Simulation summary

With HSE06 hybrid DFT, we obtain for Pt4Bi3SbAs4 (R3) a density of states within about 0.4 eV of the Fermi level of 0.126 states/eV per atom.
With PBEsol+D3(BJ)+SOC, we obtain for a neutral lithium interstitial defect in Al4N2PAs (#156) (32-site supercell) a density of states within about 0.4 eV of the Fermi level of 0.134 states/eV per atom.
Calculations on a neutral vacancy on the carbon sublattice (site 3 of 5) in ordered Ta0.5Nb0.5C (#2) (32-site supercell) with r2SCAN+D3(BJ)-ATM+SOC yield a density of states within about 0.4 eV of the Fermi level of 0.347 states/eV per atom.
With HSE06 hybrid DFT, we obtain for calcium-site cadmium in SrCa3Rh (#166) (site fraction 1/21) a density of states within about 0.4 eV of the Fermi level of 0.624 states/eV per atom.
Calculations on Fe2Pt4Ni3 (#12) with BEEF-vdW yield a density of states within about 0.4 eV of the Fermi level of 1.008 states/eV per atom, a spin polarisation near the Fermi level of -40.71 % and a largest spin moment on one atom of 2.999 μB.
With DFT-LDA, we obtain for vanadium-site bismuth (site 1 of 9) in V9Te8 (#1) (site fraction 1/18) (remark: doubtful) a density of states within about 0.4 eV of the Fermi level of 0.997 states/eV per atom, a spin polarisation near the Fermi level of 22.80 %, a net spin moment of the cell of 19.3 μB and a largest spin moment on one atom of 2.207 μB.
With r2SCAN+SOC, we obtain for Zr17ZnO18 (#146) a density of states within about 0.4 eV of the Fermi level of 0.245 states/eV per atom.
Calculations on a neutral vacancy on the tin sublattice in Ca4SnP (#123) (24-site supercell) with HSE06 hybrid DFT yield a density of states within about 0.4 eV of the Fermi level of 0.430 states/eV per atom.